Simulation summary

SiO$_2$ layer on Si$_{0.75}$Ge$_{0.25}$(110) strained to match silicon in-plane, Si dangling bond (backed by three Si, a centre of the Pb family) near the interface, 0.7 Å into the Si0.75Ge0.25 from interface 2, total charge +1, reaction: Si-H → bare Si + H in a nearby bond
functional: r2SCAN
remark: one path at one site in one model; an end point may not be fully relaxed; the same calculation in HSE06 missed its lab check
energy of the transition state relative to the neutral passivated site alone and a hole at the valence edge of Si0.75Ge0.25: 2.62 eV
energy of the final state relative to the neutral passivated site alone and a hole at the valence edge of Si0.75Ge0.25: 2.01 eV